formula & symmetry & system & method & remark & result & experiment \\
\hline
tetragonal TbScBr$_{2}$Cl$_{4}$ & P4$_{2}$nm, No. 102 & - & r2SCAN+rVV10 & 4f moments left out & net magnetic moment μ 0.00 μ_B/atom & - \\
orthorhombic PbW$_{2}$O$_{7}$ & Cmc2$_{1}$, No. 36 & - & HSE06+D3 & - & net magnetic moment μ 0.00 μ_B/atom & - \\
tetragonal TlI & I4/mmm, No. 139 & (0 0 1) face & r2SCAN+rVV10 & - & semilocal IP 5.60 eV; electron affinity (semilocal DFT) 3.25 eV & TlI (Cmcm): ionisation energy 5.6 eV (p-type), electron affinity 3 eV \\
cubic K$_{3}$Sb & - & hydrogen in an interstitial position & r2SCAN+rVV10, against HSE06's band edges & - & energy separation between the deepest defect level and the nearest band edge 0.46 eV; donor transition level below the conduction band minimum 0.46 eV; acceptor level of interstitial hydrogen above the valence-band maximum 1.00 eV & - \\
orthorhombic HfNb$_{2}$B$_{4}$ & Immm, No. 71 & - & DFT-r2SCAN & - & volume per atom 10.8 Å^3/atom & - \\
Me2N–GeMe3 precursor at a temperature of 320 °C & - & - & PBE-D3 & - & ΔE of reaction on oxide -0.55 eV; log10 selectivity towards oxide 6.33; log₁₀ of the coated fraction of the slower-reacting surface -5.84 & - \\
Ag$_{3}$Au layer on the (111) face of gold held at 400 °C and 10000 Pa & - & - & PBE & - & lowest energy of exchange with the subsurface layer -0.26 eV; activation barrier for the O + H reaction 0.62 eV; barrier for the reaction of OH with atomic hydrogen 0.47 eV; log10(cleaning time/s) 0.05 & - \\
LaRhBi & Pnma & - & DFT-r2SCAN & - & ΔE$_{f}$ -0.86 eV/atom & - \\